Formula; System; Theory; Remark; Zinc-67 quadrupolar coupling C_Q [MHz]; EFG asymmetry parameter η
amorphous InGaZnO4; "Zn atom (bonded to 4 O; 2.98 Å from the defect) at an O vacancy (charge +2; the missing O was bonded to 2 Ga and 1 Zn; nearest metals Ga at 2.1 Å, Zn at 2.2 Å, Ga at 2.6 Å, Zn at 3.0 Å and In at 3.2 Å)"; DFT-r2SCAN; "such values missed their lab check; a learned potential made the glass; the sign means little, as η is near 1"; -27.2; 0.99